Computed values

Task: estimate the r2SCAN meta-GGA result for Co2Sc3Si3 [Cmcm].
Answer: second-order elastic constant C11 245 GPa, second-order elastic constant C12 89.0 GPa, second-order elastic constant C13 50.9 GPa, second-order elastic constant C22 220 GPa, second-order elastic constant C23 71.7 GPa and second-order elastic constant C33 246 GPa

Task: estimate the HSE06 hybrid DFT result for Ce2NdRb3Se6 [C2/m] (remark: 4f levels left out).
Answer: calculated smallest direct gap 3.17 eV